formula, space group, functional, reflectance (λ = 450 nm) [%], reflectance (λ = 550 nm) [%], reflectance (λ = 633 nm) [%], reflectance (λ = 650 nm) [%]
GaZnLa2, P4/mmm, r²SCAN, 61, 62, 60, 60